| Compound | Space group | System | Theory | ¹⁷O Fermi contact term [MHz] | Anisotropic ¹⁷O hyperfine coupling constant b (A∥ = a + 2b) [MHz] | ¹⁷O C<sub>Q</sub> [MHz] | Spin density integrated over the atom's Voronoi cell [electrons] |
|---|---|---|---|---|---|---|---|
| m-hafnium dioxide | - | Sc–Mg defect pair (Sc<sub>Hf</sub>–Mg<sub>Hf</sub>), charge 0, spin 1/2, about C1 symmetry, nucleus: O with 2 Hf at 2.01 to 2.09 Å and 1 Sc at 2.10 Å, 2.56 Å from the atom with the most spin | DD-PBE0 on HSE06 geometries | -10.8 | -9.13 | 0.68 | 0.052 |
| alpha-Al2O3 | R-3c | Au on Al's site, charge +1, spin 1/2, about C1 symmetry, nucleus: O with 3 Al at 1.91 to 2.08 Å and 1 Au at 2.01 Å, 2.01 Å from the atom with the most spin | PBEsol on HSE06 geometries | -15.4 | -6.31 | -6.50 | 0.034 |